Calculated properties

crystal & symmetry & case & theory & remark & result \\
\hline
gas-phase dissociation IrMeCl⁻ (rearranged) → IrCl + CH3⁻ & - & - & ωB97M-V//ωB97X-D3(BJ) & not checked against measurements; unsure, as CCSD(T) disagrees; includes a large, rough spin-orbit shift; a ground state's spin is unsure & dissociation energy at 0 K 4.78 eV \\
one adsorbed tantalum atom at a step with a triangular microfacet (B type) on the (111) surface of copper & - & - & transition-state theory on RPBE with r2SCAN+rVV10's prefactor & the same calculation in r2SCAN+rVV10 missed its lab check on barriers; the adatom is metastable, as it's lower once it enters or rearranges the surface; functionals disagree on its spin; only a scale, as the barrier is under 3 kT & rate per path of hopping on the terrace (25 °C) 8.7e+10 s⁻¹; rate per path of hopping on the terrace (100 °C) 1.6e+11 s⁻¹; rate per path of hopping on the terrace (250 °C) 3e+11 s⁻¹; rate per path of hopping on the terrace (400 °C) 4.3e+11 s⁻¹ \\
reaction Ti(CH3CH(CH3)O)2(NH2)* → Ti(CH3CH(CH3)O)(NH2)* + CH3CH(CH3)O* on N/Ti-terminated TiN(100) & - & - & RPBE//rev-vdW-DF2 & - & activation barrier from the adsorbed reactant 1.46 eV \\
zincblende GaP & - & Fe_i defect & DFT (r2SCAN) & - & distance from the Fe atom to its nearest neighbour, P (charge +2) 2.36 Å; distance from the Fe atom to its nearest neighbour, P (charge +1) 2.33 Å; distance from the Fe atom to its nearest neighbour, Ga (charge 0) 2.41 Å \\
As_Si at the (103)[010] symmetric tilt grain boundary in C11b WSi2 & - & one solute atom per 1.00 nm² & DFT (PBEsol) & not checked against measurements & Rice-Wang change in the work of separation per solute atom (negative if embrittling) (solute left where the cleavage finds it) -1.02 eV \\
low quartz (SiO2) & - & Cu_i defect, net spin 1 μB at charge 0 and 0 μB at charge -1, in a metastable form at charge -1 & HISS & one charge is never the lowest (negative U); such barriers missed their lab check, and real ones can be far lower & classical capture barrier from the configuration-coordinate curves (electron capture at charge 0) 0.07 eV; Marcus capture barrier (electron capture at charge 0) 0.07 eV \\
amorphous multicomponent oxide with In, Ga and Zn cations in a mole ratio of 5:1:6 & - & O atom (neighbours Zn at 1.90 Å (which has 4 O), In at 2.04 Å (6 O), Zn at 2.12 Å (4 O), In at 2.24 Å (6 O)), defect-free, quenched sample 4, 1 eV broadening, energy scale calibrated to ZnO's measured peak & LAK with a full core hole on r2SCAN geometries & such values missed their lab check; a learned potential made the glass & onset of the O K-edge absorption (where the cross-section reaches 0.25 Mb) 531.68 eV; centroid of the O K-edge absorption (over 528 to 548 eV) 538.44 eV; peak energy of the O K-edge absorption (1st of 3 peaks) 533.9 eV; peak energy of the O K-edge absorption (2nd of 3 peaks) 538.5 eV; peak energy of the O K-edge absorption (3rd of 3 peaks) 544.2 eV \\
NH3-induced Si–O bond scission in Si(OSiH3)2(CH3)–OSiH3 (low-k OSG cluster model) in water & - & 3 further explicit waters, etchant at 1 mol/L, associative path & ωB97M-V/SMD//B3LYP-D4 & this method missed its lab check & Gibbs energy barrier at 25 °C (largest rise from the reactants or any minimum reached first) 135.2 kJ/mol; log10 of the Eyring rate per bond in s⁻¹ (25 °C, 1 mol/L of etchant) -10.9; log10 of the second-order Eyring rate constant per bond in L mol⁻¹ s⁻¹ (25 °C, dilute limit) -10.9 \\
thermal Ir ALD on Ir(111) with CpIr(C2H4)2 as the precursor and N2H4 as the co-reactant & - & doses: 10 Pa for 2 s then 100 Pa for 10 s, with 5 s purges & a mean-field microkinetic model on optB88-vdW//rev-vdW-DF2 (worse than guessing on published processes) & this model missed its lab check; the model has no sink for the precursor's carbon, so any that stays limits growth; no sign that the precursor is stable & highest temperature of the ALD window (scanned from 50 to 400 °C) 400 °C \\
amorphous multicomponent oxide with In, Ga and Zn cations in a mole ratio of 5:1:3 & - & Ga atom (bonded to 4 O; 3.93 Å from the defect) at interstitial H (charge -1; as a hydroxyl; nearest metals Zn at 2.3 Å, Zn at 2.6 Å, Zn at 2.6 Å, In at 2.7 Å and Ga at 3.0 Å) & DFT (r2SCAN) & not checked against measurements; a learned potential made the glass; it may ionize in a larger cell; metals trap two of the electrons, and in HSE06 such forms are almost never as stable as charge +1; without the cell's charged background, about 0.2 eV higher per unit of positive charge; with the core hole its sign may differ & initial-state Ga 1s binding-energy shift (relative to its element's mean in the defect-free film) 0.24 eV; initial-state Ga 1s binding-energy shift (relative to the same atom without the defect) -0.13 eV \\
amorphous phase of InGaZnO4 (270 K/ps quench) & - & O atom (bonded to 2 In and 1 Ga; 3.04 Å from the defect) at interstitial H (charge +1; as a hydroxyl; nearest metals Ga at 2.4 Å, Zn at 2.6 Å, Ga at 2.6 Å, In at 2.7 Å and In at 2.7 Å) & DFT (r2SCAN) & not checked against measurements; a learned potential made the glass; without the cell's charged background, about 0.2 eV higher per unit of positive charge; with the core hole its sign may differ & initial-state O 1s binding-energy shift (relative to its element's mean in the defect-free film) -0.08 eV; initial-state O 1s binding-energy shift (relative to the same atom without the defect) -0.19 eV \\
gas-phase reaction [In(NEtMe)]2 → 2 In(NEtMe) & - & - & a collision-limit estimate on ωB97M-V//PBE0-D3(BJ) & not checked against measurements & log10 of an upper bound on the high-pressure rate constant in s⁻¹ (200 °C) 6.5; log10 of an upper bound on the high-pressure rate constant in s⁻¹ (300 °C) 8.8; log10 of an upper bound on the high-pressure rate constant in s⁻¹ (400 °C) 10.4 \\
AlMe2Cl adsorbed on hydroxylated bixbyite In2O3(111), with 3.4 bridging OH per nm² & - & coverage 0.56 per nm², intact & r2SCAN+rVV10 & not checked against measurements; counts from the monomer, though the vapour can be largely dimers; at best metastable, as a reacted form is lower in r2SCAN+rVV10 & adsorption energy (negative if bound) -2.72 eV \\
Si(CH3)(N(CH3)2)* on Mo(110) & - & - & rev-vdW-DF2 & this method missed its lab check & formation energy (against CH4(g), SiH4(g), NH3(g) and H2(g)) -0.27 eV \\
cluster of 5 Mo atoms on the bare monoclinic HfO2(-111) surface & - & lowest form found, unreacted with the surface & rev-vdW-DF2 & the same calculation in r2SCAN+rVV10 missed its lab check; rests on an intact structure that is metastable against reacting with the surface & binding energy per atom against isolated adatoms (positive if bound) 2.96 eV; energy to detach one atom as an isolated adatom 3.51 eV \\
F_O in amorphous In-Ga oxide (In:Ga = 1:5) & - & at an O site originally bonded to Ga at 1.89 Å, Ga at 1.93 Å, Ga at 2.06 Å, Ga at 2.28 Å & DFT (r2SCAN) & a learned potential made the glass; not checked against measurements; one site in one model; includes a lasting rearrangement of the glass; in a larger cell the conduction band may take its electrons & transition level below conduction band (+1/-1) -0.98 eV \\
ferroelectric LiTaO3 & R3c & Ru on Ta's site & hybrid DFT (HSE06) & less sure for a partly filled d or f shell; a charge may not be stable; the host's gap is unsure & transition level above valence band (+3/+2) 0.79 eV; transition level below conduction band (+3/+2) 4.70 eV; transition level above valence band (+2/+1) 1.00 eV; transition level below conduction band (+2/+1) 4.49 eV \\
thermal ALD of Rh on Rh(211) from Rh(CH2CHCHCH2)Cp, then N2H4 & - & doses: 10 Pa for 2 s then 100 Pa for 10 s, with 5 s purges & a mean-field microkinetic model on optB88-vdW//rev-vdW-DF2 (worse than guessing on published processes) & this model missed its lab check; every site acts as a step edge in the model; the precursor already loosens a ligand as it lands; the model has no sink for the precursor's carbon, so any that stays limits growth; no growth of Rh, with solid C favoured; that may be false, as this functional puts deposition too far uphill; not yet steady & net Rh growth per cycle (200 °C) 0.0067 atoms/nm² \\
added Cu atom in a-ZnSnO3 & - & charge +1, mean over cells & PBEsol on r2SCAN geometries & not checked against measurements; a learned potential made the glass & barrier to migrate 10 Å from its lowest site 1.38 eV \\
substitutional Hf_Zr defect at the (100) 180° domain wall of Pca2_1 Hf0.5Zr0.5O2 & - & with the tetragonal pattern kept and the polar layers in register, cations ordered in planes that alternate along c, charge 0, defect at (0.5, 0, 0.5) of the non-polar parent's cell, one defect per 51 Å² of wall & r2SCAN+rVV10 & - & shortest bond of Hf (at its best place at the wall) 2.04 Å; Bader charge of Hf (at its best place at the wall) 2.73 e; shortest bond of Hf (in its preferred domain) 2.03 Å; Bader charge of Hf (in its preferred domain) 2.73 e \\
a-Si:H with C_H = 10 at.% (simulation cell: H12Si108) & - & one CH4 molecule, at one cell's bottleneck, in a ring of 11 Si atoms, centred 2.05 Å from the nearest atom of the undisturbed glass, closest contact H to Si 1.78 Å & r2SCAN on r2SCAN+rVV10 geometries & not checked against measurements; a learned potential made the glass; bonds of the glass change; a lower path may be missing & barrier to permeation (highest point of the easiest path through the glass, relative to the free gas) 5.33 eV; barrier to diffusion (highest point of the easiest path through the glass, relative to the lowest site) 5.20 eV \\
gas-phase fragmentation of SiHF2Cl⁺ to F⁺ and neutral SiHFCl & - & - & ωB97M-V//ωB97X-D3(BJ) & not checked against measurements & dissociation energy at 0 K 12.12 eV \\
O atom transfer from adsorbed MoOCl3 to the Si-terminated (112) surface of tetragonal MoSi2, leaving MoCl3* & - & - & r2SCAN+rVV10//rev-vdW-DF2 & this method puts whole depositions too far uphill & reaction energy (each species adsorbed separately) -1.16 eV \\
clean Ge(001)-(2×1) surface & - & reaction BH3(g) → BH2* + H* (dissociative adsorption; BH2 goes to the Ge atom and H to the Si atom) at the two atoms of one dimer (bare Ge and bare Si), 2.56 nm² cell & rev-vdW-DF2//r2SCAN+rVV10 & not checked against measurements & adsorption energy before reaction (negative if bound) -1.49 eV \\
P at the (11-24)[1-100] symmetric tilt grain boundary in hcp Ru & - & interstitial, 1.55 solute atoms per nm² & r2SCAN + Landauer transport & this method missed its lab check on pure metals' clean boundaries; may not be converged & specific resistance added to the clean boundary's -0.071 fΩ m²; specific resistance 0.672 fΩ m²; mean electron reflection probability 54.2 %; Landauer conductance per area 0.8071 ×10¹⁵ S/m² \\
amorphous multicomponent oxide with In, Ga and Zn cations in a mole ratio of 1:3:2 & - & O atom (bonded to 1 In and 2 Ga; 2.70 Å from the defect) at interstitial H (charge -1; as H on metal; nearest metals Zn at 1.8 Å, In at 1.8 Å, Ga at 2.6 Å, Zn at 2.9 Å and Zn at 3.0 Å) & LAK on r2SCAN geometries & such values missed their lab check; a learned potential made the glass; usually not the lowest form at this charge & quadrupole coupling C_Q of ¹⁷O 5.34 MHz \\
fluorite-type CoSi2 & - & Re_Co defect & RPBE & not checked against measurements & relaxation volume 9.8 Å³; slope of the formation energy with tensile biaxial strain in the (001) plane (minimum over orientations) -167 meV/%; slope of the formation energy with tensile biaxial strain in the (001) plane (maximum over orientations) -34 meV/%; slope of the formation energy with tensile strain under uniaxial stress along [100] (minimum over orientations) -52 meV/%; slope of the formation energy with tensile strain under uniaxial stress along [100] (maximum over orientations) 31 meV/% \\
ZrN (zirconium nitride) & #225 & Zr diffusion via vacancies, self-diffusion, rich limits set by the pure elements or spontaneous vacancies, ignoring other compounds & PBEsol on r2SCAN geometries & the same calculation in r2SCAN missed its lab check; diffusion in real samples may be far faster & activation energy of diffusion with equilibrium vacancies (Zr-rich) 7.58 eV; activation energy of diffusion with equilibrium vacancies (N-rich) 4.61 eV \\
monoclinic (P21/c) ZrO2 with V on 12.5% of the cation sites and N on 6.25% of the anion sites & - & stress-free, one quasi-random Zr28V4O60N4 cell & r2SCAN+rVV10 & - & mean Born effective charge of V 4.70 e; mean Born effective charge of Zr 5.39 e; mean Born effective charge of O -2.67 e; mean Born effective charge of N -2.39 e \\
the aqueous cleavage of the B-O bond of BF2-OSi(OH)3 (a cluster model of borosilicate glass) by H3PO4 & - & 3 further explicit waters, etchant at 1 mol/L, associative path & r2SCAN-D4/SMD//B3LYP-D4 & this method missed its lab check; the change with temperature is unreliable; rough, as its top isn't a saddle & log10 of the Eyring rate per bond in s⁻¹ (80 °C, 1 mol/L of etchant) 2.4; log10 of the Eyring rate per bond in s⁻¹ (160 °C, 1 mol/L of etchant) 4.5 \\
polar orthorhombic (Pca21) Hf0.5Zr0.5O2 with Se on 3.12% of the anion sites & - & stress-free, one quasi-random Hf16Zr16O62Se2 cell & DFT-LDA & not checked against measurements & Hill bulk modulus 216 GPa; Hill shear modulus 93 GPa \\
clean NiAl(110) slab & - & C atom (bonded to 2 F, and to Ni of the surface) of intact adsorbed CF2, coverage 1.08 per nm² & r2SCAN ΔSCF on r2SCAN+rVV10 geometries & not checked against measurements; at best metastable, as a reacted form is lower & core-level C 1s binding-energy shift (relative to C bonded to 2 F in gaseous CF2, after adding the adsorbate-free surface's work function) -6.25 eV; initial-state part of the C 1s shift (relative to C bonded to 2 F in gaseous CF2, after adding the adsorbate-free surface's work function) 0.51 eV; final-state (screening) part of the C 1s shift (relative to C bonded to 2 F in gaseous CF2, after adding the adsorbate-free surface's work function) -6.76 eV \\